initially bare Ge(100), with buckled dimers (p(2×2)), after adsorbing 12.5 Cl per nm², reaction Cl(g) → Cl(surface), 1.28 nm² cell
functional: HSE06//r2SCAN+rVV10
remark: r2SCAN+rVV10 missed its lab check on metals; a rebuilt layer, which a real surface needn't reach
mean reaction energy (from zero up to this coverage): -2.88 eV